Computed values

F-terminated α-Al$_{2}$O$_{3}$(0001) (15.3 F/nm²), reaction Al(C2H5)* + F* + C2H6(g) → Al(C2H5)2* + HF(g) at a top Al atom (originally bonded to 3 O and 3 F), 1.37 nm² slab cell / HSE06-D3(BJ)//r²SCAN+rVV10 (remark: not checked against measurements) / energy of reaction for ligand uptake 3.34 eV